First-principles data

monoclinic Nb₃Te₅Se (space group Cm) by PET-OMat-S (machine-learned potential) -> average volume per atom 25 A^3/atom